Calculated properties

r2SCAN run on all-(111) fcc Rh/rock-salt TaN/fcc Rh junction with 7 atomic planes of N-terminated TaN, bottom-to-top order, 4:3:4 commensurate interface supercell (surface cells per layer), max. strain 0.1%, layer-to-layer twist of close-packed rows 30°, then 30°, top and bottom electrodes aligned (remark: an idealized interface; a layer is distorted or partly rebuilt) finished: spacing between the terminal TaN plane and the first plane of the upper Rh = 2.73 angstrom, nearest-neighbour N–Rh spacing (minimum) between the TaN and the overlying Rh = 3.18 angstrom, nearest-neighbour Ta–Rh spacing (minimum) between the TaN and the overlying Rh = 2.67 angstrom